formula; symmetry; method; remark; net magnetization [μB/atom]
Co1 In1 Ir1 S4; Imma; r²SCAN+rVV10; -; 0.00
Mg1 Mn2 Mo1 O6; Ibca; r²SCAN+U; -; 1.00
TaBeB; I41md; r²SCAN; -; 0.00
Cr1 Sn4 Ti2; P-1; r²SCAN; -; 0.01
Cu1 La1 Si1 Ta1; Cmmm; r²SCAN; -; 0.00
Se5 Zr3; R-3m; r²SCAN+rVV10; -; 0.00
Al1 Cd4 P1 Te4; P2_1; r²SCAN+rVV10; -; 0.00
N2 W1 Zn1; R3m; r²SCAN; -; 0.00
Ca1 Nb3 O8; Cm; r²SCAN; the magnetic order is undecided; 0.08
In1 Ir1 O1; P1; r²SCAN; -; 0.00
B2 Os1 Zr1; Pnma; r²SCAN; -; 0.00
P4 Pt1 Si2; P-3; r²SCAN+rVV10; -; 0.00
BiCrBPTe6; P21; r²SCAN+rVV10; the magnetic order is undecided; 0.33
As1 B5 N4; P2_1; r²SCAN+rVV10; -; 0.00
Hf2W7Bi; P4/mmm; r²SCAN; -; 0.00
As3 Ba2 Fe2 P1 Zn2; P4mm; r²SCAN; -; 0.00
Ga3 Mo1 O6; R-3; r²SCAN+U; -; 0.00
Mo3B; I-4m2; r²SCAN; -; 0.00
ZrTa2O7; P1; r²SCAN+rVV10; -; 0.00
Cs12Ba6MnMo11O48; P1; r²SCAN+U; the magnetic order is undecided; 0.01
SrCaZnGeS5; Pca21; r²SCAN; -; 0.00
Ba1 Fe4 O7; C2/c; r²SCAN+U; -; 0.00
Bi1 In3 Te6; P1; r²SCAN+rVV10; -; 0.00
Au1 Li2 O4 Si1; C2/c; r²SCAN; -; 0.00